Calculated properties

CoSn8 [P-62m], (10-10) slab, 6.9 Å film; r2SCAN+rVV10 (remark: doubtful); electronic DOS in a window of about ±0.2 eV centered on the Fermi energy 0.471 states/eV per atom
VSn [P6/mmm], (10-10) surface, 12.5 Å film; r2SCAN+SOC; electronic DOS in a window of about ±0.2 eV centered on the Fermi energy 0.652 states/eV per atom
HfTaN2 [P-3m1]; DFT (PBEsol); electronic DOS in a window of about ±0.2 eV centered on the Fermi energy 0.404 states/eV per atom; ⟨vF⟩ 4.970 10⁵ m/s
Mg2Zn3Al2 [C2/m], (010) slab, 10.2 Å film; optB88-vdW; electronic DOS in a window of about ±0.2 eV centered on the Fermi energy 0.424 states/eV per atom
DyNiIn2 [Cmcm], (001) slab, 3.7 Å film; r2SCAN meta-GGA; electronic DOS in a window of about ±0.2 eV centered on the Fermi energy 1.440 states/eV per atom; DOS spin polarization near EF -21.26 %; largest single-site spin moment (m_max) 4.469 μ_B
SnSi3CGe3 [Amm2], (010) slab, 20.6 Å film; DFT-LDA (remark: doubtful: the cells may differ in a second way, such as a distortion that only some of them made, so their differences needn't come from the stated change); electronic DOS in a window of about ±0.2 eV centered on the Fermi energy 0.266 states/eV per atom
Nb2VWC3 [R3m]; r2SCAN+SOC; electronic DOS in a window of about ±0.2 eV centered on the Fermi energy 0.313 states/eV per atom
TiPtSi2 [Pmn21], (100) surface, 10.0 Å film; r2SCAN+SOC; electronic DOS in a window of about ±0.2 eV centered on the Fermi energy 0.448 states/eV per atom
TiVInC [P6_3mc], (11-20) slab, 7.6 Å film; HSE06 hybrid DFT; electronic DOS in a window of about ±0.2 eV centered on the Fermi energy 0.393 states/eV per atom
ordered Hf0.25Ti1.75N [Imm2], (010) slab, 6.9 Å film; DFT (PBEsol); electronic DOS in a window of about ±0.2 eV centered on the Fermi energy 0.867 states/eV per atom
TiTaMn [I4mm], (110) slab, 10.7 Å film; r2SCAN+rVV10; electronic DOS in a window of about ±0.2 eV centered on the Fermi energy 0.745 states/eV per atom
FeCo3Ni4 [R3m]; r2SCAN meta-GGA; electronic DOS in a window of about ±0.2 eV centered on the Fermi energy 0.994 states/eV per atom; DOS spin polarization near EF -73.03 %; largest single-site spin moment (m_max) 2.867 μ_B
FrRbO4 [C2/m], (010) slab, 4.3 Å film; MS0; electronic DOS in a window of about ±0.2 eV centered on the Fermi energy 1.965 states/eV per atom
SrMgZn [P4/nmm]; DFT-LDA; electronic DOS in a window of about ±0.2 eV centered on the Fermi energy 0.709 states/eV per atom
InBi [Pmmn], (010) slab, 8.5 Å film; DFT-LDA; electronic DOS in a window of about ±0.2 eV centered on the Fermi energy 0.679 states/eV per atom
RbCuTe3 [C2/c]; optB88-vdW (remark: doubtful); electronic DOS in a window of about ±0.2 eV centered on the Fermi energy 0.303 states/eV per atom
HfZrAuAg [P4mm], (110) slab, 9.8 Å film; HSEsol; electronic DOS in a window of about ±0.2 eV centered on the Fermi energy 0.519 states/eV per atom
Ca2MgIn6 [P-3m1], (10-10) surface, 11.1 Å film; r2SCAN+SOC (remark: doubtful); electronic DOS in a window of about ±0.2 eV centered on the Fermi energy 0.365 states/eV per atom
W2Mo, (101)-oriented film, about 12 Å thick ({310} on the underlying cubic axes); r2SCAN meta-GGA; electronic DOS in a window of about ±0.2 eV centered on the Fermi energy 0.705 states/eV per atom
Fe5Al4Si [P4/mmm]; BLYP; electronic DOS in a window of about ±0.2 eV centered on the Fermi energy 1.018 states/eV per atom; DOS spin polarization near EF -49.00 %; largest single-site spin moment (m_max) 0.711 μ_B
Ca2Pd6Sn [P-3m1], (0001) slab, 11.9 Å film; r2SCAN+D3(BJ)+SOC; electronic DOS in a window of about ±0.2 eV centered on the Fermi energy 0.262 states/eV per atom
Ti2TaGe [P4/mmm], (110) slab, 7.0 Å film; HSE06 hybrid DFT; electronic DOS in a window of about ±0.2 eV centered on the Fermi energy 0.634 states/eV per atom
Ir2O2F3 [C2/c], (001) slab, 10.8 Å film; HSE06 hybrid DFT; electronic DOS in a window of about ±0.2 eV centered on the Fermi energy 0.245 states/eV per atom
TiPt, (110)-oriented film, about 8 Å thick, with Pd for the outermost Pt; HISS; electronic DOS in a window of about ±0.2 eV centered on the Fermi energy 0.526 states/eV per atom
La3Ta2N6, (101) film, about 12 Å thick; DFT (PBEsol); electronic DOS in a window of about ±0.2 eV centered on the Fermi energy 0.177 states/eV per atom
CrP4, (001)-oriented film, about 11 Å thick, with As for the outermost P; DFT (PBEsol); electronic DOS in a window of about ±0.2 eV centered on the Fermi energy 0.300 states/eV per atom; DOS spin polarization near EF -0.36 %; largest single-site spin moment (m_max) 1.397 μ_B
MnCo5Ga4 [P4/mmm], (110) slab, 8.0 Å film; r2SCAN+rVV10 (remark: doubtful); electronic DOS in a window of about ±0.2 eV centered on the Fermi energy 0.495 states/eV per atom; DOS spin polarization near EF -6.52 %; largest single-site spin moment (m_max) 3.677 μ_B
Sc2TaNbGe2 [P-4m2]; r2SCAN+SOC; electronic DOS in a window of about ±0.2 eV centered on the Fermi energy 0.917 states/eV per atom
Pd3Te2 [Cmcm]; HSE06 hybrid DFT; electronic DOS in a window of about ±0.2 eV centered on the Fermi energy 0.490 states/eV per atom
TaTe2 [R3m], sheet, 2 layers; HSE06+D3(BJ); electronic DOS in a window of about ±0.2 eV centered on the Fermi energy 0.743 states/eV per atom
La2Rh2Au [Cmmm]; r2SCAN+SOC; electronic DOS in a window of about ±0.2 eV centered on the Fermi energy 0.603 states/eV per atom
full-Heusler Ni2MnSn; DFT (PBEsol); electronic DOS in a window of about ±0.2 eV centered on the Fermi energy 0.653 states/eV per atom; ⟨vF⟩ 4.379 10⁵ m/s; DOS spin polarization near EF -28.22 %; largest single-site spin moment (m_max) 3.464 μ_B